Calculated properties

[PBEsol on rescaled r2SCAN geometries] NiAl [Pm3̄m, #221], free-standing [100] NW (diameter 2.33 nm), 104 atoms per unit cell, composition Al₅₂Ni₅₂ (remark: not checked against measurements): per-atom excess energy E_exc vs. bulk (0 K) = 0.286 eV atom⁻¹, surface excess energy based on nominal area at 0 K = 2.27 J m-2
[PBEsol on rescaled r2SCAN geometries] Al₃Zr [I4/mmm, #139], substrate-free layer, 1.08 nm thick, parallel to the (001) plane, D0_23, 7 layers, both faces aluminum-terminated, cutting plane 2.14 Å above the next aluminum/zirconium layer (remark: not checked against measurements): formation energy per atom relative to the bulk compound at 0 K (chemical potential of excess atoms taken from aluminum metal) = 0.281 eV atom⁻¹, surface energy per nominal area at 0 K (excess atoms referenced to Al metal) = 1.42 J m-2
[PBEsol on rescaled r2SCAN geometries] OsAl [Pm-3m], free-standing 0.21 nm thick (110) film, 1 atomic layer (remark: not checked against measurements; the relaxation wasn't fully converged): per-atom excess energy E_exc vs. bulk (0 K) = 2.167 eV atom⁻¹, surface excess energy based on nominal area at 0 K = 2.74 J m-2
[r2SCAN on rescaled PBEsol geometries] Ni [Fm3̄m, #225], substrate-free layer, 0.52 nm thick, parallel to the (100) plane, 3-layer slab (remark: not checked against measurements): per-atom excess energy E_exc vs. bulk (0 K) = 0.645 eV atom⁻¹, surface excess energy based on nominal area at 0 K = 2.56 J m-2
[PBEsol on rescaled r2SCAN geometries] TiSi2 [Cmcm], free-standing 1.04 nm diameter [100] nanowire, 21 atoms per repeat, as Ti7Si14 (remark: not checked against measurements): per-atom excess energy E_exc vs. bulk (0 K) = 0.703 eV atom⁻¹, surface excess energy based on nominal area at 0 K = 2.08 J m-2
[PBEsol] Co [Fm3̄m, #225], free-standing [111] NW (diameter 0.47 nm), 10 atoms per unit cell (remark: not checked against measurements; partly reconstructed from the ideal cut): per-atom excess energy E_exc vs. bulk (0 K) = 1.668 eV atom⁻¹, surface excess energy based on nominal area at 0 K = 3.02 J m-2
[r²SCAN] HfN [Fm3̄m, #225], substrate-free layer, 2.25 nm thick, parallel to the (100) plane, 10-layer slab (remark: not checked against measurements): per-atom excess energy E_exc vs. bulk (0 K) = 0.106 eV atom⁻¹, surface excess energy based on nominal area at 0 K = 1.66 J m-2
[r²SCAN] Al₂Sc [Fd3̄m, #227], substrate-free layer, 2.84 nm thick, parallel to the (111) plane, 25 atomic planes, both surfaces ending in Al 1.64 Å above the adjacent Sc plane as cut (remark: not checked against measurements): formation energy per atom relative to the bulk compound at 0 K (chemical potential of excess atoms taken from aluminum metal) = 0.078 eV atom⁻¹, surface energy per nominal area at 0 K (excess atoms referenced to Al metal) = 0.98 J m-2
[RPBE on rescaled r2SCAN geometries] Os₂Al₃ [I4/mmm, #139], substrate-free layer, 1.42 nm thick, parallel to the (001) plane, 10 atomic planes, both surfaces ending in Al 1.26 Å above the adjacent Os plane as cut (remark: not checked against measurements): per-atom excess energy E_exc vs. bulk (0 K) = 0.169 eV atom⁻¹, surface excess energy based on nominal area at 0 K = 1.37 J m-2
[r²SCAN] Ru2Al3 [I4/mmm], free-standing 1.26 nm thick (101) film, 21 atomic layers, both faces Al-terminated and cut 0.58 Å above the next Al layer (remark: not checked against measurements): formation energy per atom relative to the bulk compound at 0 K (chemical potential of excess atoms taken from aluminum metal) = 0.242 eV atom⁻¹, surface energy per nominal area at 0 K (excess atoms referenced to Al metal) = 1.82 J m-2
[PBEsol on rescaled r2SCAN geometries] Ti [P6₃/mmc, #194], substrate-free layer, 3.01 nm thick, parallel to the (0001) plane, 13-layer slab (remark: not checked against measurements): per-atom excess energy E_exc vs. bulk (0 K) = 0.152 eV atom⁻¹, surface excess energy based on nominal area at 0 K = 2.17 J m-2
[PBEsol on rescaled r2SCAN geometries] AuAl2 [Fm-3m], free-standing 3.12 nm thick (111) film, 27 atomic layers, both faces Al-terminated and cut 0.87 Å above the next Au layer (remark: not checked against measurements): per-atom excess energy E_exc vs. bulk (0 K) = 0.089 eV atom⁻¹, surface excess energy based on nominal area at 0 K = 1.23 J m-2
[RPBE on rescaled r2SCAN geometries] TaSi₂ [P6₂22, #180], substrate-free layer, 1.75 nm thick, parallel to the (0001) plane, 8-layer slab (remark: not checked against measurements): per-atom excess energy E_exc vs. bulk (0 K) = 0.230 eV atom⁻¹, surface excess energy based on nominal area at 0 K = 2.19 J m-2
[r²SCAN] Pt₂Al₃ [P3̄m1, #164], free-standing [21̄1̄0] NW (diameter 0.58 nm), 7 atoms per unit cell, composition Al₄Pt₃ (remark: not checked against measurements; magnetic here, unlike the bulk, perhaps spuriously): formation energy per atom relative to the bulk compound at 0 K (chemical potential of excess atoms taken from platinum metal) = 1.254 eV atom⁻¹, surface energy per nominal area at 0 K (excess atoms referenced to Pt metal) = 1.83 J m-2
[RPBE on rescaled r2SCAN geometries] Re [P6₃/mmc, #194], free-standing [101̄0] NW (diameter 0.77 nm), 15 atoms per unit cell (remark: not checked against measurements): per-atom excess energy E_exc vs. bulk (0 K) = 1.518 eV atom⁻¹, surface excess energy based on nominal area at 0 K = 3.12 J m-2
[r²SCAN] Cu₂Al₃ [P3̄m1, #164], free-standing [101̄0] NW (diameter 0.74 nm), 21 atoms per unit cell, composition Al₁₃Cu₈ (remark: not checked against measurements; partly reconstructed from the ideal cut): formation energy per atom relative to the bulk compound at 0 K (chemical potential of excess atoms taken from aluminum metal) = 0.666 eV atom⁻¹, surface energy per nominal area at 0 K (excess atoms referenced to Al metal) = 1.36 J m-2